We ran r2SCAN+rVV10 on AsBa4S2 (Cmcm, #63) and found that its energy of formation is -1.83 eV/atom.
We ran r2SCAN+U on AlF6LiNi (P42nm, #102) and found that its energy of formation is -3.22 eV/atom.
When Ni5V (C2/m, #12) is calculated with DFT (r2SCAN), the energy of formation is -0.13 eV/atom.
When CuNi5 (P4/mmm, #123) is calculated with DFT (r2SCAN), the energy of formation is 0.02 eV/atom.
When AgCa3Zn (P21/m, #11) is calculated with DFT (r2SCAN), the energy of formation is -0.23 eV/atom.
We ran DFT (r2SCAN) on In6Si4Y11 (I4/mmm, #139) and found that its energy of formation is -0.75 eV/atom.
When AuTi2Zn3 (Fmmm, #69) is calculated with DFT (r2SCAN), the energy of formation is -0.31 eV/atom.
We ran DFT (r2SCAN) on Ca2Mg3Au4 (P21/c) and found that its energy of formation is -0.70 eV/atom.